Calculated properties

* low-density a-InGaZnO$_{4}$ (ρ = 4.75 g/cm³), O atom (bonded to 1 In, 1 Ga and 1 Zn at 1.81 to 2.09 Å), undefected host, quenched structure no. 4: LAK on r2SCAN geometries (remark: such values missed their lab check; a learned potential made the glass) electric quadrupole coupling constant C_Q of the O-17 nucleus 3.57 MHz